crystal & system & functional & remark & result \\
\hline
monolayer TiOBr$_2$ (NbOI$_2$ type) & relaxed from a polar start & HSE06 on r²SCAN+rVV10 geometries & not checked against measurements & calculated E$_g$ 2.6 eV \\
monoclinic (P21/c) Hf0.75Zr0.25O2 with Ga on 12.5% of the cation sites and compensating vacancies on 3.12% of the O sites & stress-free, one quasi-random Hf21Zr7Ga4O62 cell & HSE06 on r²SCAN+rVV10 geometries & not checked against measurements & calculated E$_g$ (counting any defect levels) 5.3 eV \\
h-BN-like GaN with 33.3% Lu substitution on the cation sublattice, layers constrained to be planar & clamped to the wurtzite phase's (0001) plane at -1% biaxial strain, one quasi-random Ga32Lu16N48 cell & DFT (r2SCAN) & the same calculation in HSE06 missed its lab check & calculated E$_g$ (counting any defect levels) 2.0 eV \\
tetragonal (P42/nmc) Hf$_{0.5}$Zr$_{0.5}$O$_2$:Tm with Tm at a cation-site fraction of 6.25% and compensating V_O at an O-site fraction of 1.56% & stress-free, one quasi-random Hf15Zr15Tm2O63 cell & hybrid DFT (HSE06) & not checked against measurements; 4f levels left out & calculated E$_g$ (counting any defect levels) 5.8 eV \\
polar orthorhombic (Pca21) ZrO2 with Y on 3.12% of the cation sites, Gd on 3.12% of the cation sites and compensating vacancies on 1.56% of the O sites & stress-free, one quasi-random Zr30YGdO63 cell & DFT-PBEsol & not checked against measurements; 4f levels left out & calculated E$_g$ (counting any defect levels) 3.3 eV \\
AbC BcA-stacked SnSSe/HfSe$_2$ heterobilayer with SnSSe on top, ordered S-Sn-Se from the bottom & sites lettered from the bottom, anions in capitals, strained to a common lattice & r²SCAN+rVV10 & not checked against measurements & calculated E$_g$ 0.5 eV \\
wurtzite GaN alloyed with In at 8.33% of the cation sites & (0001) film at -2% biaxial strain, one quasi-random Ga44In4N48 cell, uniform polarization reversal through the layered hexagonal structure & HSE06 on r²SCAN+rVV10 geometries & - & calculated E$_g$ (at the transition state) 3.0 eV \\
(Be, Zr)-codoped w-GaN with Be on 8.33% and Zr on 8.33% of cation sites & stress-free, one quasi-random Ga40Be4Zr4N48 cell, uniform polarization reversal through the layered hexagonal structure & HSE06 on r²SCAN+rVV10 geometries & - & calculated E$_g$ (at the transition state) 2.7 eV \\
Zn/Ti co-substituted AlN in the layered hexagonal phase, kept flat, with cation-site fractions of 16.7% and 16.7%, respectively & clamped to the wurtzite phase's (0001) plane at -1% biaxial strain, one quasi-random Al32Zn8Ti8N48 cell & DFT (LDA) & the same calculation in HSE06 missed its lab check & calculated E$_g$ (counting any defect levels) 0.3 eV \\
held-flat layered hexagonal AlN with O on the anion sublattice (6.25% of sites) and compensating vacancies on the cation sublattice (2.08% of sites) & clamped to the wurtzite phase's (0001) plane at 0% biaxial strain, Al47N45O3 cell & HSE06 on r²SCAN+rVV10 geometries & this method missed its lab check & calculated E$_g$ (counting any defect levels) 5.0 eV \\
α-In$_2$Se$_3$-type monolayer of AlGaSe$_3$ (Se-Al-Se-Ga-Se from the bottom) & the polar form is the one with its fourfold metal below, in the reversed form with its fourfold metal above, on the polar form's lattice & DFT (r2SCAN) & not checked against measurements & calculated E$_g$ 1.6 eV \\
antipolar orthorhombic (Pbca) Hf0.5Zr0.5O2 with N on 1.56% of the anion sites and F on 1.56% of the anion sites & stress-free, one quasi-random Hf16Zr16O62NF cell & DFT (r2SCAN) & not checked against measurements & calculated E$_g$ (counting any defect levels) 4.0 eV \\